## Ta₂Nb₂C₃ in R-3m, (10-11)-oriented surface, 10.7 Å thick layer
DFT-PBEsol results
calculated band gap Eg: 0.00 eV